DFT results

We ran PBE0@PBE on the (110) face of magnesium oxide (space group Fm-3m, #225) (t_film = 8.9 Å) and found that its conduction band minimum below the vacuum level is 2.0 eV. In experiments on MgO (Fm-3m), the electron affinity is 1 eV.
We ran PBEsol on a neutral vacant Mo site in β-Mn-type Mo3Al2C (calculated in a cell of 24 atoms) and found that its DOS near E_F (about ±0.4 eV) is 0.549 states/eV per atom.
We ran HSE06@PBE on a sheet of InTeI (space group P21/c) (2 layers) and found that its calculated lowest direct band-gap energy E_dir is 2.611 eV.
We ran B3LYP on AlP (space group I-4m2) (under -0.8% of biaxial strain in the (001) plane) and found that its calculated largest E_g near the Fermi energy is 2.947 eV and its calculated energy of the lowest unoccupied state relative to the highest occupied state is 2.947 eV. In experiments on unstrained AlP (zincblende, F-43m), the band gap is 2.45 eV (298 K, indirect).
When a neutral Se vacancy in a sheet of Ga2SeS (36-atom cell) is calculated with HSE06 (remark: doubtful: the k-mesh, or the interpolation on it, may be too coarse), the conduction band minimum below the vacuum level is 4.7 eV.
When a Sn dopant on a Ga site in GaAlNAs (space group P3m1, #156) (1 of 9 replaced) is calculated with PBE, the unit cell dimension a is 3.654 Å, the cell length c is 6.043 Å, the average of the 3 shortest interatomic distances from the doping site is 2.532 Å and the lattice volume change on a per-atom basis is 2.325 %.
We ran RPBE on the (110) surface of CsCl-type SiRu (space group Pm-3m) (8.2 Å film) (remark: doubtful: it includes the strain energy of another functional's geometry) and found that its E_surf is 1.4 J/m2.
We ran SevenNet-l3i5 (machine-learned potential) on a N dopant on a C site (next to 1 Si) in ZrSiC2 (space group R3m, #160) (+3.6% biaxial strain in the (0001) plane (indexed on the ordered cell), 1 in 14) and found that its energy of substitution is -3.4 eV.